First-principles data

formula	space group	theory	incompressibility [GPa]
tetragonal copper mercury gallium selenide CuHg2GaSe4	I-42m, no. 121	r2SCAN+rVV10	61
rhombohedral actinium osmium oxide Ac6OsO12	R-3, no. 148	r2SCAN meta-GGA	116
PbSb2O6	P-31m	r2SCAN meta-GGA	106
LaAgZnAs2	P3m1	r2SCAN+rVV10	77
tetragonal barium indium nitride Ba3InN	P4/mbm, no. 127	r2SCAN meta-GGA	32
delafossite LuAgO2	R-3m	r2SCAN meta-GGA	123
MgMo2O4	Fd-3m	r2SCAN+U+rVV10	161
Y6Ga2N	Fm-3m	r2SCAN meta-GGA	65
hexagonal ScHfPd6 intermetallic	P6_3/mmc, no. 194	r2SCAN meta-GGA	177
NaMn2(PO4)(P2O7)	C2/c	r2SCAN meta-GGA	88
monoclinic Ta3C2O	C2/m, no. 12	r2SCAN meta-GGA	273
Mg3NiO4	Pm-3m	r2SCAN meta-GGA	179
monoclinic Hf2(PO4)2(SeO4)	Pc, no. 7	r2SCAN+rVV10	45
tetragonal niobium gallium boride Nb5GaB2	I4/mcm, no. 140	r2SCAN meta-GGA	207
CuMn2(PO4)3	P-1	r2SCAN meta-GGA	72
orthorhombic magnesium palladium arsenide MgPd3As	Pnma, no. 62	r2SCAN+rVV10	115